Calculated properties

r2SCAN+rVV10 predicts that the point defect Br(Se) in orthorhombic Sb2Se3 (Wyckoff 4c, CN = 3 (Sb), d_avg = 2.76 Å) has a QTAIM charge of the Br atom with the defect in the +1 charge state of -0.53 e and a QTAIM charge of the Br atom with the defect in the -1 charge state of -0.56 e.